First-principles data

crystal, space group, system, functional, result, measured
hexagonal Li2O2, P63/mmc, -, DFT (r2SCAN), theoretical density 2.39 g/cc; energy above the convex hull of competing phases -34 meV atom⁻¹; E_coh per atom 3.74 eV atom⁻¹, density = 2.26 g/cm³
Ag2 Hg1 I4, P21, -, DFT (r2SCAN), theoretical density 5.64 g/cc; E_coh per atom 1.92 eV atom⁻¹, Ag2 Hg1 I4 (I-4): density = 6.1 g/cm³ (298 K)
Cs1 I1 O3, R3m, -, r2SCAN+rVV10, theoretical density 5.18 g/cc; energy above the convex hull of competing phases -89 meV atom⁻¹; E_coh per atom 3.25 eV atom⁻¹, Cs1 I1 O3 (monoclinic): density = 4.85 g/cm³
Al2 Th1 Zn2, I4/mmm, -, DFT (r2SCAN), theoretical density 7.30 g/cc; E_coh per atom 3.65 eV atom⁻¹; Fermi-level density of states 0.30 per eV per atom, -
Au1 Br1 Te2, Cmcm, -, rev-vdW-DF2, theoretical density 7.71 g/cc; energy above the convex hull of competing phases -38 meV atom⁻¹; Fermi-level density of states 0.10 per eV per atom, -
B1 Cl4 Na1, I-4, -, DFT (r2SCAN), theoretical density 1.94 g/cc; energy above the convex hull of competing phases 29 meV atom⁻¹; E_coh per atom 3.50 eV atom⁻¹, -
H1 I2 Rb1, I4/mcm, -, r2SCAN+rVV10, theoretical density 3.88 g/cc; energy above the convex hull of competing phases 9 meV atom⁻¹; E_coh per atom 2.37 eV atom⁻¹, -
Na1 P2 Sb1 Se6, P21, -, r2SCAN+rVV10, theoretical density 4.42 g/cc; energy above the convex hull of competing phases 13 meV atom⁻¹; E_coh per atom 3.11 eV atom⁻¹, -
Sb3Te, P-3m1, no spin, r2SCAN+rVV10, theoretical density 6.77 g/cc; E_coh per atom 2.71 eV atom⁻¹; Fermi-level density of states 0.544 per eV per atom, -
Ca2 Hg1 N1, Cmcm, -, DFT (r2SCAN), theoretical density 5.73 g/cc; energy above the convex hull of competing phases -29 meV atom⁻¹; E_coh per atom 3.18 eV atom⁻¹; Fermi-level density of states 0.41 per eV per atom, -
Bi1 Sb1 Th1, P4/nmm, -, DFT (r2SCAN), theoretical density 9.99 g/cc; energy above the convex hull of competing phases -11 meV atom⁻¹; E_coh per atom 4.42 eV atom⁻¹; Fermi-level density of states 0.33 per eV per atom, -
Nb1 Ta2, Fmmm, -, DFT (r2SCAN), theoretical density 13.95 g/cc; energy above the convex hull of competing phases 7 meV atom⁻¹; E_coh per atom 7.45 eV atom⁻¹; Fermi-level density of states 1.29 per eV per atom, -
AlTaO4, Pbcn, -, r2SCAN+rVV10, theoretical density 7.56 g/cc; energy above the convex hull of competing phases -34 meV atom⁻¹; E_coh per atom 7.18 eV atom⁻¹, density = 7.47 g/cm³ (alumotantite)
NaLi2LaAs2, P-3m1, -, DFT (r2SCAN), theoretical density 4.38 g/cc; energy above the convex hull of competing phases -14 meV atom⁻¹; E_coh per atom 3.44 eV atom⁻¹, -
tetragonal CdP2, -, -, DFT (r2SCAN), theoretical density 4.13 g/cc; energy above the convex hull of competing phases -46 meV atom⁻¹; E_coh per atom 2.82 eV atom⁻¹, CdP2 (tetragonal): density = 4.19 g/cm³
B2 YCu, -, -, DFT (r2SCAN), theoretical density 6.10 g/cc; energy above the convex hull of competing phases 21 meV atom⁻¹; E_coh per atom 4.23 eV atom⁻¹; Fermi-level density of states 0.53 per eV per atom, -
Ag1 Al1 S1 Se1, P3m1, -, DFT (r2SCAN), theoretical density 5.14 g/cc; energy above the convex hull of competing phases 89 meV atom⁻¹; E_coh per atom 3.72 eV atom⁻¹, -
C1 Si1, P-6m2, -, r2SCAN+rVV10, theoretical density 3.18 g/cc; E_coh per atom 6.48 eV atom⁻¹, "C1 Si1 (6H, P63mc): density = 3227 kg/m³ (ceramic); C1 Si1 (β, F-43m): cohesive energy = 1227 kJ/mol (0 K, from formation enthalpies)"
Mg3Hg, I4/mmm, -, DFT (r2SCAN), theoretical density 5.40 g/cc; energy above the convex hull of competing phases 55 meV atom⁻¹; E_coh per atom 1.52 eV atom⁻¹; Fermi-level density of states 0.33 per eV per atom, -
Li2SiN2, P42/nmc, -, r2SCAN+rVV10, theoretical density 2.79 g/cc; E_coh per atom 4.47 eV atom⁻¹, -
Au1 Mg2 Sn2, P-4m2, -, DFT-PBEsol, theoretical density 6.63 g/cc; Fermi-level density of states 0.45 per eV per atom, -
hexagonal MoTe2, -, -, vdW-DF-cx, theoretical density 7.88 g/cc; energy above the convex hull of competing phases -87 meV atom⁻¹, density = 7.8 g/cm³ (2H (α))
Cs6HgC48, P6/mmm, -, DFT (r2SCAN), theoretical density 3.39 g/cc; energy above the convex hull of competing phases 10 meV atom⁻¹; E_coh per atom 6.80 eV atom⁻¹; Fermi-level density of states 0.21 per eV per atom, -
B4 Mn1 Sc1, Cmmm, -, DFT (r2SCAN), theoretical density 4.51 g/cc; E_coh per atom 6.04 eV atom⁻¹; Fermi-level density of states 0.25 per eV per atom, -
In4 Sr1, Imma, -, DFT (r2SCAN), theoretical density 6.48 g/cc; energy above the convex hull of competing phases 49 meV atom⁻¹; E_coh per atom 2.64 eV atom⁻¹; Fermi-level density of states 0.39 per eV per atom, -
Li4 O5 W1, I4/m, -, DFT (r2SCAN), theoretical density 5.56 g/cc; energy above the convex hull of competing phases 39 meV atom⁻¹; E_coh per atom 5.20 eV atom⁻¹, -
Ba1 F2 Ge2 Te2, R3m, -, r2SCAN+rVV10, theoretical density 5.37 g/cc; E_coh per atom 4.16 eV atom⁻¹, -
Hg4SbF5, C2, -, r2SCAN+rVV10, theoretical density 9.01 g/cc; E_coh per atom 2.55 eV atom⁻¹, -
Ga1 Li1 Mg1, P3m1, -, DFT (r2SCAN), theoretical density 3.19 g/cc; energy above the convex hull of competing phases 64 meV atom⁻¹; E_coh per atom 2.24 eV atom⁻¹; Fermi-level density of states 0.24 per eV per atom, -
Mn1 Mo1 Pt2, P4/mmm, -, DFT (r2SCAN), theoretical density 15.03 g/cc; energy above the convex hull of competing phases 40 meV atom⁻¹; E_coh per atom 5.57 eV atom⁻¹; Fermi-level density of states 0.38 per eV per atom, -
1T-TaS2, -, -, optB86b-vdW, theoretical density 7.07 g/cc; energy above the convex hull of competing phases 21 meV atom⁻¹; Fermi-level density of states 0.50 per eV per atom, "density = 7.16 g/cm³ (1s, x-ray)"
Ag1 Au1 Pd2, I4/mmm, -, DFT (r2SCAN), theoretical density 13.37 g/cc; energy above the convex hull of competing phases 11 meV atom⁻¹; E_coh per atom 3.72 eV atom⁻¹; Fermi-level density of states 0.43 per eV per atom, -